Calculated properties

Q: What does r²SCAN+rVV10//rev-vdW-DF2 give for the reaction Ni(CO)₄(g) + 2 SiH₄(g) → NiSi₂(s) + 4 CO(g) + 4 H₂(g) (remark: this method missed its lab check, putting depositions too far uphill)?
A: The reaction energy without zero-point or thermal corrections is 1.53 eV, the Gibbs reaction energy at 200 °C, all gases at 1 bar each is -1.66 eV, the Gibbs reaction energy at 300 °C, all gases at 1 bar each is -2.26 eV and the Gibbs reaction energy at 400 °C, all gases at 1 bar each is -2.87 eV.

Task: estimate the r2SCAN result for one N atom replacing one O atom in amorphous In-Ga-Zn oxide (In:Ga:Zn atomic ratio 1:1:2) (charge +1, as N bonded to an O, with O bonded to Ga at 1.91 Å, Ga at 2.01 Å, Zn at 2.26 Å, and N bonded to Zn at 1.94 Å, Zn at 2.01 Å, In at 2.18 Å) (remark: a learned potential made the glass; the holes would rather be in the valence band).
Answer: O–N distance 1.564 Å, harmonic frequency of the defect's highest localized mode with the host clamped 691 cm⁻¹, Bader charge of that O -0.95 e and Bader charge of that N -0.83 e

Task: estimate the r2SCAN result for an asymmetric Σ3 (110)/(114) grain boundary with a [11̄0] tilt axis in bcc Nb.
Answer: minimum Nb-Nb internuclear distance 2.46 Å

Task: estimate the harmonic transition-state theory on r²SCAN+rVV10//rev-vdW-DF2 result for the elementary step CCCCC* → CCCC* + C* on Al₃Ti(110) with Al termination (remark: the same calculation in rev-vdW-DF2 missed its lab check on barriers).
Answer: log10 of the forward rate constant in s⁻¹ at 200 °C 0.9, log10 of the forward rate constant in s⁻¹ at 300 °C 3.0, log10 of the forward rate constant in s⁻¹ at 400 °C 4.6 and common logarithm of the rate constant of the back reaction in s⁻¹ per site, at 300 °C and unit coverages 9.6